We ran HSE06-D3(BJ)//r²SCAN+rVV10 on the ligand transfer F* + AlCl2(CH3) → Cl* + AlFCl(CH3), which hands Cl to a top In atom (originally bonded to 6 F) on InF3 (01-12) (surface area of 1.17 nm² per cell) (remark: r2SCAN+rVV10 missed its lab check on barriers; no saddle was found; the barrier from the intact adsorbed state is unknown; the path is probably at a poor site) and found that its effective activation energy Ea,eff (largest uphill climb from any state to a later one, desorption included) is 1.33 eV.

When substitutional Fe on the N site (Fe_N) in freestanding monolayer h-BN is calculated with HSE06 (remark: depends on the cell's size; a hybrid suits the metal reservoir poorly; not checked against measurements), the formation energy when neutral (from bcc Fe and N2 gas) is 8.81 eV.

We ran optB86b-vdW on a parallel WGe2N4 bilayer with the top layer sliding from AbBcBbA BcCaCcB to AbBcBbA CaAbAaC stacking (registry given bottom first, anions in caps) (remark: not checked against measurements) and found that its lattice constant (fixed at the monolayer value) is 3.009 angstrom, its change in the vacuum-to-vacuum electric potential difference, top minus bottom is -227.0 mV, its out-of-plane 2D switchable polarisation (magnitude of ΔPz/2) is 1.005 pC/m, its max. interlayer shear stress is 558 MPa, its C11 (2D, monolayer) is 464.2 N/m and its C12 (2D, monolayer) is 142.3 N/m.

We ran rev-vdW-DF2 on an ordered monolayer of the aminosilane C16H34F3NSi (O-H* + R-SiMe2(NMe2) → O-SiMe2R* + HNMe2, R = 12,12,12-trifluorododecyl) on 4H-SiC(0001) slab whose top Si atoms each carry one OH (molecules packed at 2.04 per nm², 1 to a cell) (remark: this kind of calculation missed its lab check; on the hexagonally stacked one of this polytype's two terraces; the reference surface relaxed to a lower form) and found that its adlayer thickness from the outermost atom of the uncoated surface to that of the adsorbates, disregarding hydrogen is 9.9 angstrom.

When the product adduct in the gas-phase ligand-exchange reaction of NbF5 with Ga(CH3)3 to give Nb(CH3)F4 and Ga(CH3)2F (singlet state) is calculated with ωB97M-V//ωB97X-D3(BJ) (remark: not checked against measurements), the ΔH(298 K) relative to separated reactants is -95.1 kJ mol⁻¹.

We ran rev-vdW-DF2 on the band of the O-H stretch of weakly hydrogen-bonded OH bonded to two La (one mode per cell) at the reacting site before the step O-H* + HfCl4 → O-HfCl3* + HCl on hexagonal La2O3(0001) hydroxylated to 10.0 OH groups per nm² (in-plane cell area of 1.2 nm²) (remark: such values missed their lab check in r2SCAN+rVV10; one of several forms of this termination) and found that its harmonic frequency is 3672 1/cm.

When gaseous Mo(CO)5(NMe3) (name: pentacarbonyl(trimethylamine)molybdenum) is calculated with binary-encounter-Bethe (BEB) theory on G0W0 levels//ωB97X-D3(BJ) (remark: not checked against measurements), the total ionisation cross section σ_ion for 8 eV electrons is 0.261 Å², the total ionisation cross section σ_ion for 10 eV electrons is 1.47 Å², the total ionisation cross section σ_ion for 12 eV electrons is 2.67 Å², the total ionisation cross section σ_ion for 15 eV electrons is 4.72 Å², the total ionisation cross section σ_ion for 20 eV electrons is 11.1 Å² and the total ionisation cross section σ_ion for 30 eV electrons is 21.3 Å².

When an excess Zn atom in non-crystalline La2Si2O7 (q = +2 e, Fermi level in mid-gap, arithmetic mean over the global-minimum sites of the cells) is calculated with r²SCAN+rVV10 on r²SCAN geometries (remark: not checked against measurements; a learned potential made the glass), the E_sol vs. bulk Zn is -0.84 eV and the dissolution energy with respect to a free Zn atom is -2.53 eV.

When V_Si close to the interface between nitrided SiO2 and the polar faces of 4H-SiC (3.2 Å into the 4H-SiC from interface 1, the Si face, (0001), of 4H-SiC against nitrided SiO2, at a site bonded to 4 C) is calculated with TASK (remark: one site in one model; the defect moves or rebonds away from this site; a broken-symmetry spin state; the same calculation in HSE06 missed its lab check), the effective correlation energy U for defect charge q = -1 is 0.56 eV.

We ran r2SCAN on an O atom (neighbours Ga at 1.83 Å (which has 4 O), Ga at 1.88 Å (3 O), Zn at 2.00 Å (4 O); 3.03 Å from the defect) at an O vacancy holding one H (charge 0; as H on metal; the missing O was bonded to 1 In and 2 Ga; nearest metals Ga at 1.7 Å, In at 2.2 Å, Ga at 2.8 Å, Ga at 2.8 Å and Ga at 3.3 Å) in amorphous In-Ga-Zn-O (In:Ga:Zn = 1:3:2) (remark: a learned potential made the glass; this form is never the stable one in HSE06) and found that its site-projected s spin magnetisation (PAW sphere) is 0.008 electrons and its on-site p spin magnetisation within the PAW radius is 0.057 electrons.

We ran RPBE on Bi diffusion along the Rh(111)/Ti-terminated TiN(111) coincidence interface (lattices matched 16:13 by surface cells, in-plane rotation 13.9°, TiN lattice strained to fit by -0.4% and -0.4%) (remark: the same calculation in r2SCAN missed its lab check; an idealized interface) and found that its migration energy of the Bi–vacancy pair on Rh sites along [-101] is 1.81 eV and its migration energy of the Bi–vacancy pair on Rh sites along [1-21] is 1.81 eV.

We ran HISS on a W_Ti center in tetragonal strontium titanium oxide (spin-polarized, total moment 0 μB at charge state +2 and 1 μB at charge state +1) (remark: depends on the cell's size; may include a distortion of the host itself; from an extrapolated curve; such values missed their lab check) and found that its structural relaxation energy of the q = +1 state from the atomic positions of the q = +2 state is 0.89 eV and its Huang–Rhys S of the final charge state +1 after a vertical transition at the geometry of charge state +2 is 14.

When Mo on Al's site in alpha-Al2O3 (space group R-3c) (charge -1, spin 1, about C3 symmetry, nucleus: O with 3 Al at 1.80 to 1.93 Å and 1 Mo at 2.10 Å, 2.1 Å from the atom with the most spin, mean of 3 alike) is calculated with PBEsol on HSE06 geometries, the a_iso(¹⁷O) is 0.60 MHz, the ¹⁷O anisotropic HFCC A_aniso (A∥ = A_iso + 2A_aniso) is 1.81 MHz, the ¹⁷O quadrupole coupling constant is 2.32 MHz and the spin density integrated over the atom's Voronoi cell is 0.071 electrons.

When interstitial H at the Σ9 (221)[1-10] symmetric tilt grain boundary in diamond-cubic Si (in charge state 0, with 1.33 nm² of boundary area per solute atom) is calculated with r2SCAN (remark: not checked against measurements), the lowest segregation energy, referenced to an interstitial site in bulk Si (negative values favour segregation) is -0.23 eV.

We ran ωB97M-V/SMD//B3LYP-D4 on the cleavage by HF with H3PO4 of the Si–N bond of Si(OSiH3)(NH2)2–NHSiH3, a silicon oxynitride cluster, in aqueous medium (explicit solvation by 3 extra waters, 1 molar etchant in preassociated form, associative channel) (remark: this method missed its lab check) and found that its first transition-state free energy referenced to the reactants at infinite separation (silicon–fluorine bond formation, 25 °C) is 1.1 kJ mol⁻¹, its Gibbs free energy of the first intermediate (adduct) relative to the separated reactants at 25 °C is -46.0 kJ mol⁻¹, its ΔG(separated reactants → adduct Int2) at 25 °C is -73.7 kJ mol⁻¹, its ΔG(TS3, Si–O formation) vs. separated reactants at 25 °C is -37.8 kJ mol⁻¹, its free energy of adduct intermediate IM3 with respect to the isolated reactants at 25 °C is -69.4 kJ mol⁻¹ and its G_rel of the 4th TS (2 hydrogen transfers, 25 °C, zero at separated reactants) is -57.0 kJ mol⁻¹.

When the removal of one surface atom as SnBr4(g) on SnO2(110) (rutile, initially clean) following 1:2 O-to-Br exchange of 4.7 O/nm² (surface area of 1.29 nm² per cell) is calculated with RPBE//r²SCAN+rVV10 (remark: not checked against measurements; an upper bound; sensitive to the slab's thickness), the lowest removal energy found among the sites, with any ligands supplied by the surface is -2.30 eV.

When the reaction YCl3* → YCl3(g) at the added Y atom (originally bonded to 6 F) on YF3 (010) with one YF3 unit added (surface area of 1.66 nm² per cell) is calculated with r²SCAN+rVV10 (remark: not checked against measurements; a state may be metastable), the energy required for desorption of the etch product is 2.99 eV.

When an Al atom (bonded to 3 C, and to O of the surface) of intact adsorbed AlEt3 on OH/NH-terminated β-Si3N4(0001) with 6.0 OH nm⁻² and 6.0 NH nm⁻² (areal coverage of 0.67 per square nanometer) is calculated with r²SCAN ΔSCF on r²SCAN+rVV10 geometries (remark: not checked against measurements; the surface is metastable, as it has a lower form), the Al 2p3/2 BE shift vs. Al bonded to 3 C in AlEt3(g) is -1.40 eV, the initial-state part of the Al 2p3/2 shift (relative to Al bonded to 3 C in gaseous AlEt3) is -0.37 eV and the final-state (screening) part of the Al 2p3/2 shift (relative to Al bonded to 3 C in gaseous AlEt3) is -1.03 eV.

When the V_O–C_O pair in ferroelectric orthorhombic hafnium dioxide (charge +1, spin 1/2, on the O site with 4 Hf at a mean 2.18 Å and the O site with 4 Hf at a mean 2.18 Å, about C1 symmetry, nucleus: Hf with 6 O at 2.06 to 2.25 Å and 1 C at 2.32 Å, 2.32 Å from the atom with the most spin) is calculated with HSE06 (remark: this charge is never the stable one; the electron may be partly the host's own; the isotropic part lacks core polarization), the isotropic hyperfine coupling constant of ¹⁷⁷Hf is 64.8 MHz and the dipolar ¹⁷⁷Hf hyperfine coupling constant T (A∥ = a_iso + 2T) is 6.47 MHz.

When a rearranged form of amorphous Ta2O5 with OH, after adsorbing 4.7 HCl per nm² (1.27 nm² cell) is calculated with HSE06//r²SCAN+rVV10 (remark: a rebuilt layer, which a real surface needn't reach; one patch of a glass that a learned potential made; the starting surface has a lower form), the valence band maximum of the slab's upper half relative to vacuum is -8.22 eV and the LUMO energy of the top half of the slab with respect to the vacuum level is -4.37 eV.

When a single P adatom on monolayer 1T-SnS2 is calculated with HSE06+D3(BJ)//r²SCAN+rVV10 (remark: not checked against measurements), the energy change on adsorbing an isolated atom on the surface (negative if bound) is -1.247 eV.

We ran PBEsol on r²SCAN geometries on Ta on Al's site (2.4 Å into the amorphous Al2O3 from the electrode's outer plane; nearest its centre are Ta at 0.0 Å, O at 1.9 Å and O at 1.9 Å) in a stack of amorphous Al2O3 sandwiched between TaN(001) electrodes with 4.8 additional O atoms/nm² (remark: atoms' shifts narrowly missed their lab check; one small model of the interface; the stack has a lower, rebuilt form) and found that its change in initial-state Al 2p binding energy caused by the defect at one atom 3.4 Å from its centre is 0.04 eV and its defect-induced initial-state Ta 4f binding-energy shift averaged over 2 atoms 3.5 Å from the defect center is -0.23 eV.

When an O atom (bonded to 3 Ga; 3.87 Å from the defect) at interstitial H (charge +1; as a hydroxyl; nearest metals Ga at 2.4 Å, Ga at 2.7 Å, Ga at 3.1 Å, Ga at 3.3 Å and Ga at 3.3 Å) in amorphous-phase Ga2O3 is calculated with r2SCAN (remark: not checked against measurements; a learned potential made the glass; without the cell's charged background, about 0.2 eV higher per unit of positive charge; with the core hole its sign may differ), the O 1s BE shift (initial state only) vs. mean O BE of the defect-free film is 0.92 eV and the initial-state O 1s core-level binding energy shift relative to the same atom in the defect-free structure is 0.24 eV.

When an O atom (bonded to 3 In and 1 Ga; 3.76 Å from the defect) at an O vacancy (charge 0; the missing O was bonded to 4 In; nearest metals In at 1.4 Å, In at 2.1 Å, In at 2.2 Å, In at 2.5 Å and In at 3.8 Å) in amorphous In-Ga-Zn-O (In:Ga:Zn = 10:1:1) is calculated with LAK on r²SCAN geometries (remark: such values missed their lab check; a learned potential made the glass; it may ionize in a larger cell), the nuclear quadrupole coupling constant C_Q of ¹⁷O is -2.20 MHz.

We ran HSE06 on C on Hf's site in HfSiO4 (space group I41/amd) (remark: the host's gap may be too narrow) and found that its acceptor ionization energy (0/−) is 4.01 eV, its acceptor level (0/−) below Ec is 3.24 eV, its double acceptor level (−/2−) above Ev is 4.84 eV, its double acceptor level (−/2−) below Ec is 2.41 eV, its triple acceptor level (2−/3−) above Ev is 5.69 eV and its triple acceptor level (2−/3−) below Ec is 1.56 eV.

When the reaction HCOOH* → CHOH* + O* on Mo(321) precovered with 6.3 Br per nm² (1.11 nm² cell) is calculated with harmonic transition-state theory on RPBE//rev-vdW-DF2 (remark: any barrier to entering the layer is left out), the log10 of the probability of reaction per impinging gas molecule at 300 °C, provided the layer does not block it is -11.6.

When an ordered monolayer of the thiol C7H8S (R-SH → RS* + ½ H2, R = benzyl) on clean Al(111) (molecules packed at 4.15 per nm², 2 to a cell) is calculated with rev-vdW-DF2 (remark: this kind of calculation missed its lab check; such tilts were far too large), the average chain tilt angle with respect to the surface normal is 25 deg.

When a Cl atom (in ClH2Si; bonded to Si, and to Pt of the surface) of the adsorbed product of the step SiH2Cl2 → SiH2Cl* + Cl* on clean Pt(111) (areal coverage of 0.94 per square nanometer) is calculated with RPBE ΔSCF on r²SCAN+rVV10 geometries (remark: not checked against measurements; the program warned about the relaxation's electronic state; the product may have lower forms), the ΔBE(Cl 2p3/2) vs. Cl bonded to Si in SiH2Cl2(g) (adsorbate-free surface work function Φ added) is -2.16 eV.

We ran r²SCAN-D4//ωB97X-D3(BJ) on the gas-phase ion-pair formation e⁻ + Co(CO)2(NO)(py) → Co(CO)2(py)⁺ + NO⁻ + e⁻ (py: pyridine) (remark: not checked against measurements) and found that its thermochemical threshold at 0 K is 8.34 eV.

We ran HISS on an interfacial Al dangling bond backed by three N, with Cl added, in Si3N4 on the polar faces of Al0.25Ga0.75N (Al0.25Ga0.75N side of interface 1 with Si3N4 (Al0.25Ga0.75N(0001), metal polarity), distance 0.7 Å) (remark: one site in one model; the site was built around H, so may be tight; a lower structure may be missing; not checked against measurements) and found that its energy of reaction for passivation, with the atomic chemical potential fixed by Cl2 molecules and EF at the centre of the Al0.25Ga0.75N band gap (negative if energy is released) is -1.11 eV and its ΔEr of passivation by HCl releasing 1/2 H2 (ΔEr < 0 exothermic), EF = midgap of Al0.25Ga0.75N is -0.09 eV.

We ran G0W0@ωB97X-D3(BJ)//ωB97X-D3(BJ) on gaseous BFI (name: fluoroiodoboron) (remark: not checked against measurements) and found that its binding energy of the occupied level numbered 7 from the HOMO, degenerate sets counted once is 17.4 eV, its binding energy of the occupied level numbered 8 from the HOMO, degenerate sets counted once is 17.7 eV, its binding energy of the occupied level numbered 9 from the HOMO, degenerate sets counted once is 20.1 eV, its binding energy of the occupied level numbered 10 from the HOMO, degenerate sets counted once is 22.1 eV and its binding energy of the occupied level numbered 11 from the HOMO, degenerate sets counted once is 39.1 eV.

When the band of the Si-O stretch of OH bonded to Mo and Si (mixed with the bend of OH bonded to Si; motion of the slab's own bonds; 2 modes per cell) at the reacting site after the step Mo(CO)6 → Mo(CO)5* + CO on hydroxylated α-cristobalite SiO2(101) (single silanols, 4.9 OH/nm²) (in-plane cell area of 1.6 nm²) is calculated with r²SCAN+rVV10 (remark: not checked against measurements; the product may have lower forms), the surface-normal component of the infrared intensity per cell is 130 km/mol.